Crystal  Space group  Case  Method  Smallest-magnitude principal component of the ⁷Li HFC tensor [MHz]  ⁷Li A-tensor eigenvalue with the second-largest absolute value [MHz]  Largest-magnitude principal value of the ⁷Li hyperfine tensor [MHz]
magnesia (MgO)  Fm-3m  Li_Mg–N_O center, charge +3, spin 1/2, about Cs symmetry, nucleus: Li with 3 O at 1.84 to 1.85 Å, 1 N at 1.86 Å and 3 Mg at 2.45 Å, part of the defect, 1.86 Å from the atom with the most spin  HSE06  21.8  22.0  37.2
β-gallium(III) oxide  C2/m  Li_Ga–Zr_Ga center, charge +1, spin 1, on the Ga site with 4 O at a mean 1.84 Å and the Ga site with 6 O at a mean 2.00 Å, about C1 symmetry, nucleus: Li with 4 O at 1.82 to 1.95 Å, part of the defect, 1.95 Å from the atom with the most spin  HSE06  -0.74  -2.35  -6.34
wurtzite gallium(III) nitride  P6_3mc  Fe_Ga–Li_i center, charge +1, spin 5/2, about Cs symmetry, nucleus: Li with 3 N at 1.93 to 1.94 Å and 6 Ga at 2.31 to 2.40 Å, part of the defect, 3.92 Å from the atom with the most spin  HSE06  0.86  0.90  2.77